Within DD-RSH-CAM with spin-orbit coupling, AgZn2AlSe4 (I-4) is found to have a calculated excess of the least direct gap over the band gap by DD-RSH-CAM of 0.00 eV.
Within DD-RSH-CAM with spin-orbit coupling, Ga2AlN3 (Imm2) is found to have a calculated excess of the least direct gap over the band gap by DD-RSH-CAM of 0.00 eV.